Simulation summary

Q: What does SCAN give for Ca₂ScPd₄Ge₃ (No. 115)?
A: The density of states N(E) averaged over approximately EF ± 0.2 eV is 0.482 states/eV per atom.